antimony tritelluride [Fdd2], substitutional Pb impurity at the Sb site (Pb<sub>Sb</sub>), 1 in 12; hybrid DFT (HSE06); computed largest eigenvalue gap in the neighborhood of the Fermi level 0.467 eV; computed highest occupied to lowest unoccupied eigenvalue gap 0.000 eV [experiment: undoped Sb2Te3 (phase not stated): band gap 0.3 eV (thermal gap, slowly crystallized samples; zero gap also reported)]
Ca<sub>4</sub>NiO<sub>6</sub> [R-3c], substitutional Se impurity at the O site (Se<sub>O</sub>), 1 in 24; optPBE-vdW; computed largest eigenvalue gap in the neighborhood of the Fermi level 0.425 eV; computed highest occupied to lowest unoccupied eigenvalue gap 0.425 eV